compound & symmetry & case & functional & result \\
\hline
NbO(PO$_{4}$) & Imm2, orthorhombic & - & r2SCAN with independent particles and G0W0's gap & independent-particle electronic dielectric constant 3.58 \\
InSnCl3 & Cmc21 & - & r2SCAN+rVV10 with independent particles and HSE06's gap & independent-particle electronic dielectric constant 5.04; variation of the optical absorption onset with polarisation 0.88 eV; theoretical maximum solar cell efficiency for a film 500 nm thick 10.0 %; α at λ = 589 nm 0.00 per μm \\
delafossite-type CuTaN$_{2}$ & - & - & an independent-particle absorption spectrum (r2SCAN, shifted to HSE06's gap) & independent-particle electronic dielectric constant 11.06; independent-particle birefringence Δn in the long-wavelength limit 0.254; independent-particle refractive index in the long-wavelength limit 3.33; variation of the optical absorption onset with polarisation 0.00 eV; theoretical offset of the absorption edge above E$_{g}$ 0.22 eV \\
potassium tin bromide KSnBr$_{3}$ & Cmcm, orthorhombic & - & r2SCAN+rVV10 with independent particles and HSE06's gap & independent-particle electronic dielectric constant 4.51; constringence 9.2; variation of the optical absorption onset with polarisation 0.53 eV; theoretical maximum solar cell efficiency for a film 500 nm thick 4.9 %; α at λ = 589 nm 0.00 per μm \\
anti-K2NiF4-type Ba$_{4}$As$_{2}$O & - & - & r2SCAN with independent particles and r2SCAN's gap & independent-particle electronic dielectric constant 7.95; variation of the optical absorption onset with polarisation 0.55 eV \\
TiGeO$_{3}$ & R-3, rhombohedral & - & r2SCAN with independent particles and HSE06's gap & independent-particle electronic dielectric constant 5.04; variation of the optical absorption onset with polarisation 0.41 eV; theoretical maximum solar cell efficiency for a film 500 nm thick 8.6 %; α at λ = 589 nm 0.00 per μm \\
Ge2ON2 & Cmc21 & - & r2SCAN with independent particles and HSE06's gap & independent-particle electronic dielectric constant 3.59; constringence 39.2; variation of the optical absorption onset with polarisation 0.66 eV; α at λ = 589 nm 0.00 per μm \\
calcium tin sulfide CaSnS$_{2}$ & I4$_{1}$/amd, tetragonal & gap: own, wavelength: 589, thickness: 500 & r2SCAN with independent particles and r2SCAN+rVV10's gap & independent-particle electronic dielectric constant 13.38 \\
radium beryllium chloride RaBeCl$_{4}$ & I4$_{1}$/a, tetragonal & gap: HSE06, wavelength: 589, thickness: 500 & r2SCAN+rVV10 with independent particles and HSE06's gap & independent-particle electronic dielectric constant 3.00 \\
HgTeO3 & Pnma & - & r2SCAN with independent particles and HSE06's gap & independent-particle electronic dielectric constant 4.63; constringence 19.5; variation of the optical absorption onset with polarisation 0.03 eV; α at λ = 589 nm 0.00 per μm \\
intermetallic RbAu & Pm-3m, cubic & - & r2SCAN+rVV10 with independent particles and r2SCAN+rVV10's gap & independent-particle electronic dielectric constant 6.74; variation of the optical absorption onset with polarisation 0.00 eV \\
barium calcium silicide BaCaSi & Pnma, orthorhombic & gap: own, wavelength: 589, thickness: 500 & r2SCAN with independent particles and LAK's gap & independent-particle electronic dielectric constant 13.98 \\
TcO$_{3}$F & P-42$_{1}$m, tetragonal & - & r2SCAN+rVV10 with independent particles and HSE06's gap & independent-particle electronic dielectric constant 5.08; constringence 14.9; variation of the optical absorption onset with polarisation 0.11 eV; theoretical maximum solar cell efficiency for a film 500 nm thick 0.1 %; α at λ = 589 nm 0.00 per μm \\
ordered NaMg$_{0.5}$Cd$_{0.5}$P & Ibam, orthorhombic & - & r2SCAN+rVV10 with independent particles and r2SCAN+rVV10's gap & independent-particle electronic dielectric constant 7.91; variation of the optical absorption onset with polarisation 0.36 eV \\
Zn$_{4}$P$_{2}$Se & I-4m2, tetragonal & gap: HSE06, wavelength: 589, thickness: 500 & r2SCAN with independent particles and HSE06's gap & independent-particle electronic dielectric constant 9.36 \\
Cd$_{2}$(O$_{2}$)F$_{2}$ & P2$_{1}$/c, monoclinic & - & an independent-particle absorption spectrum (r2SCAN, shifted to HSE06's gap) & independent-particle electronic dielectric constant 3.00; constringence 38.8; variation of the optical absorption onset with polarisation 0.61 eV; theoretical offset of the absorption edge above E$_{g}$ 0.99 eV \\
LuCdCCl & P-3m1, trigonal & gap: own, wavelength: 589, thickness: 500 & r2SCAN+rVV10 with independent particles and r2SCAN+rVV10's gap & independent-particle electronic dielectric constant 7.84 \\
ScOBr & Pmmn, orthorhombic & - & r2SCAN+rVV10 with independent particles and HSE06's gap & independent-particle electronic dielectric constant 3.76; constringence 30.3; variation of the optical absorption onset with polarisation 0.28 eV; theoretical maximum solar cell efficiency for a film 500 nm thick 0.0 %; α at λ = 589 nm 0.00 per μm \\
copper gallium titanium oxide CuGa$_{5}$Ti$_{2}$O$_{12}$ & Pbam, orthorhombic & - & r2SCAN with independent particles and HSE06's gap & independent-particle electronic dielectric constant 4.23; variation of the optical absorption onset with polarisation 0.05 eV; theoretical maximum solar cell efficiency for a film 500 nm thick 3.8 %; α at λ = 589 nm 0.00 per μm \\
yttrium scandium chloride YScCl$_{3}$ & C2/m, monoclinic & gap: own, wavelength: 1550, thickness: 500 & r2SCAN+rVV10 with independent particles and r2SCAN+rVV10's gap & independent-particle electronic dielectric constant 8.37 \\
AcSeBr & P21/c & - & r2SCAN with independent particles and HSE06's gap & independent-particle electronic dielectric constant 4.50; constringence 17.9; variation of the optical absorption onset with polarisation 0.60 eV; α at λ = 589 nm 0.00 per μm \\
lithium mercury chloride Li$_{2}$HgCl$_{2}$ & I4/mmm, tetragonal & - & an independent-particle absorption spectrum (r2SCAN+rVV10, shifted to HSE06's gap) & independent-particle electronic dielectric constant 4.27; independent-particle birefringence Δn in the long-wavelength limit 0.140; independent-particle refractive index in the long-wavelength limit 2.07; variation of the optical absorption onset with polarisation 0.28 eV; theoretical offset of the absorption edge above E$_{g}$ 1.65 eV \\
Rb$_{2}$TeI$_{2}$Cl$_{4}$ & I4/mmm, tetragonal & - & r2SCAN+rVV10 with independent particles and HSE06's gap & independent-particle electronic dielectric constant 4.80; variation of the optical absorption onset with polarisation 0.01 eV; theoretical maximum solar cell efficiency for a film 500 nm thick 7.3 %; α at λ = 589 nm 0.00 per μm \\
AsSI & P2$_{1}$/c, monoclinic & - & an independent-particle absorption spectrum (r2SCAN+D4, shifted to HSE06's gap) & independent-particle electronic dielectric constant 6.93; independent-particle birefringence Δn in the long-wavelength limit 0.472; independent-particle refractive index in the long-wavelength limit 2.63; constringence 7.0; theoretical offset of the absorption edge above E$_{g}$ 0.15 eV \\
zinc aluminum zirconium nitride ZnAl$_{3}$ZrN$_{5}$ & R3m, rhombohedral & - & an independent-particle absorption spectrum (r2SCAN+rVV10, shifted to HSE06's gap) & independent-particle electronic dielectric constant 5.38; independent-particle birefringence Δn in the long-wavelength limit 0.040; independent-particle refractive index in the long-wavelength limit 2.32; variation of the optical absorption onset with polarisation 0.01 eV; theoretical offset of the absorption edge above E$_{g}$ 1.14 eV \\
cubic Na3PSe4 & I-43m & - & an independent-particle absorption spectrum (r2SCAN+rVV10, shifted to HSE06's gap) & independent-particle electronic dielectric constant 5.13; independent-particle birefringence Δn in the long-wavelength limit 0.000; independent-particle refractive index in the long-wavelength limit 2.26; variation of the optical absorption onset with polarisation 0.00 eV; theoretical offset of the absorption edge above E$_{g}$ 1.21 eV \\
NbOBr$_{2}$ & P-1, triclinic & gap: HSE06, wavelength: 589, thickness: 500 & r2SCAN with independent particles and HSE06's gap & independent-particle electronic dielectric constant 5.73 \\
NaTiO(PO$_{4}$) & Cc, monoclinic & - & an independent-particle absorption spectrum (r2SCAN+rVV10, shifted to HSE06's gap) & independent-particle electronic dielectric constant 3.58; independent-particle birefringence Δn in the long-wavelength limit 0.246; independent-particle refractive index in the long-wavelength limit 1.89; constringence 25.6; variation of the optical absorption onset with polarisation 0.06 eV; theoretical offset of the absorption edge above E$_{g}$ 0.03 eV \\
Sr$_{4}$SiAs$_{4}$ & I-42m, tetragonal & - & r2SCAN+rVV10 with independent particles and r2SCAN+rVV10's gap & independent-particle electronic dielectric constant 9.09; variation of the optical absorption onset with polarisation 0.36 eV \\
barium zinc molybdenum oxide Ba$_{3}$ZnMoO$_{7}$ & Cmcm, orthorhombic & - & r2SCAN with independent particles and HSE06's gap & independent-particle electronic dielectric constant 4.70; constringence 17.3; variation of the optical absorption onset with polarisation 0.02 eV; theoretical maximum solar cell efficiency for a film 500 nm thick 1.5 %; α at λ = 589 nm 0.00 per μm \\
vacancy-ordered double perovskite Cs$_{2}$TiBr$_{6}$ & - & - & r2SCAN+rVV10 with independent particles and r2SCAN+rVV10's gap & independent-particle electronic dielectric constant 4.62; variation of the optical absorption onset with polarisation 0.00 eV \\
thallium gold chloride TlAuCl$_{4}$ & C2/c, monoclinic & gap: HSE06, wavelength: 589, thickness: 500 & r2SCAN+rVV10 with independent particles and HSE06's gap & independent-particle electronic dielectric constant 4.51 \\